Calculated properties

Calculations on Ba2HfCrO6 [P4/mmm] with DFT-PBE yield a ρ of 7.303 g/cm^3, a mean nearest-neighbour distance of 2.165 Å, a lattice parameter a of 4.110 Å, a c lattice constant of 8.092 Å and an average of the 6 shortest interatomic distances from the Cr site of 2.009 Å. Calculations on TiCuAs [P63/mmc] with DFT (r2SCAN) yield a density of states within about 0.2 eV of the Fermi energy of 0.429 states/eV per atom.